Simulation summary

formula, space group, case, theory, remark, result
TaGa3, I4/mmm, -, vdW-DF2, doubtful: it includes the strain energy of another functional's geometry, formation energy per atom 0.25 eV/atom
K2NiF4-type Ba2SnO4, -, at 1.5 GPa, PBEsol, -, volume change -1.305 %